{"formula": "K1 Na3 Pa2 Se6", "sg": "C2/m", "xc": "r2SCAN+rVV10", "number of 3p electrons per potassium atom in filled states": 6.0, "occupied K 3p band center relative to the valence band maximum [eV]": -13.81, "number of 6d electrons per protactinium atom in filled states": 2.4, "number of 5f electrons per protactinium atom in filled states": 1.8, "occupied Pa 5f band center relative to the valence band maximum [eV]": -0.98, "number of 4p electrons per selenium atom in filled states": 4.7}
{"formula": "Cr1 Ir2 Ta1", "sg": "I4/mmm", "xc": "r2SCAN", "number of 5d electrons per tantalum atom in filled states": 3.9, "occupied Ta 5d band center relative to the Fermi level [eV]": -3.45, "number of 3d electrons per chromium atom in filled states": 4.9, "occupied Cr 3d band center relative to the Fermi level [eV]": -2.39, "number of 5d electrons per iridium atom in filled states": 7.9, "occupied Ir 5d band center relative to the Fermi level [eV]": -3.48}
{"formula": "C8H12Ag2FeN4O2S2", "sg": "P2_1/c", "xc": "r2SCAN+rVV10", "number of 3p electrons per sulfur atom in filled states": 2.7, "occupied S 3p band center relative to the valence band maximum [eV]": -5.86}
{"formula": "Cl1 O4 Sb2 Yb1", "sg": "P4/mmm", "xc": "r2SCAN", "number of 5d electrons per ytterbium atom in filled states": 1.1, "occupied Yb 5d band center relative to the valence band maximum [eV]": -4.46, "number of 4f electrons per ytterbium atom in filled states": 13.1, "occupied Yb 4f band center relative to the valence band maximum [eV]": -2.07, "number of 5s electrons per antimony atom in filled states": 1.6, "occupied Sb 5s band center relative to the valence band maximum [eV]": -6.51}
{"formula": "C20H16Cl2N2O4Zn2", "sg": "P-1", "xc": "r2SCAN+rVV10", "number of 2p electrons per nitrogen atom in filled states": 3.7, "occupied N 2p band center relative to the valence band maximum [eV]": -4.05, "number of 1s electrons per hydrogen atom in filled states": 0.7, "occupied H 1s band center relative to the valence band maximum [eV]": -4.86, "number of 3d electrons per zinc atom in filled states": 10, "occupied Zn 3d band center relative to the valence band maximum [eV]": -4.16}
{"formula": "Cl10 La6 Os1", "sg": "P-1", "xc": "r2SCAN+rVV10", "number of 5d electrons per lanthanum atom in filled states": 1.7, "occupied La 5d band center relative to the valence band maximum [eV]": -3.34, "number of 4f electrons per lanthanum atom in filled states": 0.2, "occupied La 4f band center relative to the valence band maximum [eV]": -3.10, "number of 5d electrons per osmium atom in filled states": 6.8, "occupied Os 5d band center relative to the valence band maximum [eV]": -2.19}
{"formula": "Al1 La1 Mg14", "sg": "P-6m2", "xc": "r2SCAN", "number of 5d electrons per lanthanum atom in filled states": 3.9, "occupied La 5d band center relative to the Fermi level [eV]": -1.11, "number of 4f electrons per lanthanum atom in filled states": 0.1, "occupied La 4f band center relative to the Fermi level [eV]": -1.00, "number of 3p electrons per aluminum atom in filled states": 3.5, "occupied Al 3p band center relative to the Fermi level [eV]": -2.50}
{"formula": "C7H7CuINO", "sg": "P2_12_12_1", "xc": "r2SCAN+rVV10", "number of 2p electrons per carbon atom in filled states": 2.5, "occupied C 2p band center relative to the valence band maximum [eV]": -6.49, "number of 2p electrons per oxygen atom in filled states": 4.5, "occupied O 2p band center relative to the valence band maximum [eV]": -5.20, "number of 5p electrons per iodine atom in filled states": 5.5, "occupied I 5p band center relative to the valence band maximum [eV]": -3.11}
{"formula": "Ag2 Ba2 Zn15", "sg": "R-3m", "xc": "r2SCAN", "number of 5p electrons per barium atom in filled states": 6.0, "occupied Ba 5p band center relative to the Fermi level [eV]": -13.21, "number of 4d electrons per silver atom in filled states": 9.9, "occupied Ag 4d band center relative to the Fermi level [eV]": -5.20, "number of 3d electrons per zinc atom in filled states": 10, "occupied Zn 3d band center relative to the Fermi level [eV]": -7.53}
{"formula": "Nb4CoP", "sg": "P4/mcc", "xc": "r2SCAN", "number of 4d electrons per niobium atom in filled states": 4.3, "occupied Nb 4d band center relative to the Fermi level [eV]": -2.23, "number of 3d electrons per cobalt atom in filled states": 7.8, "occupied Co 3d band center relative to the Fermi level [eV]": -2.21, "number of 3p electrons per phosphorus atom in filled states": 3.5, "occupied P 3p band center relative to the Fermi level [eV]": -5.12}
{"formula": "Y4Ga3Al", "sg": "Pmm2", "xc": "r2SCAN", "number of 4d electrons per yttrium atom in filled states": 1.9, "occupied Y 4d band center relative to the Fermi level [eV]": -1.48, "number of 4s electrons per gallium atom in filled states": 1.1, "occupied Ga 4s band center relative to the Fermi level [eV]": -6.19, "number of 4p electrons per gallium atom in filled states": 2.5, "occupied Ga 4p band center relative to the Fermi level [eV]": -1.78}
{"formula": "Sb2O2(Se2O5)(SeO3)2", "sg": "Pc", "xc": "r2SCAN", "number of 2p electrons per oxygen atom in filled states": 4.8, "occupied O 2p band center relative to the valence band maximum [eV]": -3.08}
{"formula": "Cd1 O24 P6 Sn4", "sg": "R-3", "xc": "r2SCAN", "number of 3p electrons per phosphorus atom in filled states": 1.0, "occupied P 3p band center relative to the valence band maximum [eV]": -4.92, "number of 2p electrons per oxygen atom in filled states": 5.1, "occupied O 2p band center relative to the valence band maximum [eV]": -2.63}
{"formula": "Zr4AuC2As", "sg": "P-6m2", "xc": "r2SCAN", "number of 4d electrons per zirconium atom in filled states": 2.9, "number of 5d electrons per gold atom in filled states": 9.6, "occupied Au 5d band center relative to the Fermi level [eV]": -5.04, "number of 2p electrons per carbon atom in filled states": 3.3, "occupied C 2p band center relative to the Fermi level [eV]": -3.13, "number of 4s electrons per arsenic atom in filled states": 1.5}
{"formula": "Bi2 F4 O1", "sg": "C2/c", "xc": "r2SCAN", "number of 6s electrons per bismuth atom in filled states": 1.8, "occupied Bi 6s band center relative to the valence band maximum [eV]": -7.37, "number of 6p electrons per bismuth atom in filled states": 1.1, "occupied Bi 6p band center relative to the valence band maximum [eV]": -3.54, "number of 2p electrons per oxygen atom in filled states": 5.0, "occupied O 2p band center relative to the valence band maximum [eV]": -1.80}
{"formula": "Pb1 Yb1 Zn1", "sg": "P6_3mc", "xc": "r2SCAN", "number of 6s electrons per lead atom in filled states": 1.4, "occupied Pb 6s band center relative to the Fermi level [eV]": -9.42, "number of 6p electrons per lead atom in filled states": 3.3, "occupied Pb 6p band center relative to the Fermi level [eV]": -2.77}